Simulation summary

a (1 1 2)-oriented TiPt₂Zn surface (I4/mmm, #139) was studied in r2SCAN (remark: on (112), next to Pt and Ti), where its final-state energy for H₂ dissociation onto adjacent sites (r2SCAN) equals -0.44 eV.
a (1 1 0)-oriented NiBe₃ surface (Fm3̄m, #225) was studied in r2SCAN (remark: on (110), next to Ni), where its final-state energy for H₂ dissociation onto adjacent sites (r2SCAN) equals -0.96 eV.
Within r2SCAN, a (0 0 1)-oriented Ba₂Ca₂Cu₃O₈ surface (I4/mmm, #139) (remark: on (001), next to O) is found to have a final-state energy for H₂ dissociation onto adjacent sites (r2SCAN) of -4.06 eV.
Within r2SCAN, the (0001) surface of MoGaAl (P3212) (remark: on (0001), next to Al and Mo) is found to have a final-state energy for H₂ dissociation onto adjacent sites (r2SCAN) of -0.70 eV.
The (112) surface of Sc2Pt2SnTe (P-4m2) was studied in r2SCAN (remark: on (112), next to Pt, Sc and Sn), where its final-state energy for H₂ dissociation onto adjacent sites (r2SCAN) equals -1.21 eV.
a (0 0 1)-oriented K₆Bi₂O surface (Amm2, #38) was studied in r2SCAN (remark: on the first side of (001), next to K and O), where its final-state energy for H₂ dissociation onto adjacent sites (r2SCAN) equals -0.92 eV.
The (10-11) surface of InRh12Sb10Se13 (P3) was studied in r2SCAN (remark: on the SbSe5 side of (10−11), next to Rh), where its final-state energy for H₂ dissociation onto adjacent sites (r2SCAN) equals -0.74 eV.
a (0 0 1)-oriented W₆GaSi surface (Pmma, #51) was studied in r2SCAN (remark: on (001), next to Ga and Si), where its final-state energy for H₂ dissociation onto adjacent sites (r2SCAN) equals -0.90 eV.
a (011̄1)-oriented SrMg₂N₂ surface (P3̄m1, #164) was studied in r2SCAN (remark: on (01−11), next to N and Sr), where its final-state energy for H₂ dissociation onto adjacent sites (r2SCAN) equals -0.77 eV.
The (001) surface of CsTa13GaBi4 (Pmmm) was studied in r2SCAN (remark: on (001), next to Cs and Ta), where its final-state energy for H₂ dissociation onto adjacent sites (r2SCAN) equals 1.72 eV.
Within r2SCAN, a (011̄4)-oriented La₅Au₂Bi₃Sb₂ surface (P3̄m1, #164) (remark: on (01−14), next to Au and La) is found to have a final-state energy for H₂ dissociation onto adjacent sites (r2SCAN) of -0.44 eV.
a (0001)-oriented Li₆Mg₅Ni₁₄Cu₄Bi₁₆ surface (R3̄m, #166) was studied in r2SCAN (remark: on (0001), next to Ni), where its final-state energy for H₂ dissociation onto adjacent sites (r2SCAN) equals -0.10 eV.
Within r2SCAN, a (1 1 0)-oriented Mg₂RhAuSb₂ surface (I4̄2d, #122) (remark: on (110), next to Rh) is found to have a final-state energy for H₂ dissociation onto adjacent sites (r2SCAN) of -0.58 eV.
a (0 0 1)-oriented Rh₇Au₅Be₁₀ surface (Amm2, #38) was studied in r2SCAN (remark: on the RhAu side of (001), next to Au and Rh), where its final-state energy for H₂ dissociation onto adjacent sites (r2SCAN) equals -0.67 eV.
Within r2SCAN, a (101̄0)-oriented LiMgNiZn₃ surface (P6₃mc, #186) (remark: on (10−10), next to Mg and Zn) is found to have a final-state energy for H₂ dissociation onto adjacent sites (r2SCAN) of -0.43 eV.
Within r2SCAN, a (1 1 9)-oriented Pd₈Au₇In₃ surface (Amm2, #38) (remark: on the first side of (119), next to Au and Pd) is found to have a final-state energy for H₂ dissociation onto adjacent sites (r2SCAN) of -0.73 eV.
Within r2SCAN, the (11-20) surface of MgNi2Ge2 (P-3m1) (remark: on (11−20), next to Mg and Ni) is found to have a final-state energy for H₂ dissociation onto adjacent sites (r2SCAN) of -0.24 eV.
Within r2SCAN, the (0001) surface of Th2CuGa2Si3 (P3m1) (remark: on the second side of (0001), next to Ga and Si) is found to have a final-state energy for H₂ dissociation onto adjacent sites (r2SCAN) of 0.07 eV.
Within r2SCAN, a (0 0 1)-oriented Bi₂CoIrSe₂ surface (P2₁, #4) (remark: on (001), next to Ir) is found to have a final-state energy for H₂ dissociation onto adjacent sites (r2SCAN) of -0.57 eV.